Ba3Cu2Ho2O10Pt (space group C2/m); DFT (r2SCAN); shear modulus 56.9 GPa; Young's modulus 147 GPa; Poisson's ratio (μ) 0.29; mass per unit volume 7.92 g/cm^3; inverse volume compressibility 117 GPa; elastic anisotropy (universal index) 0.37
AlZn4 (space group R-3m); DFT (r2SCAN); shear modulus 17.3 GPa; Young's modulus 48.7 GPa; Poisson's ratio (μ) 0.41; mass per unit volume 6.52 g/cm^3; inverse volume compressibility 87.1 GPa; elastic anisotropy (universal index) 8.1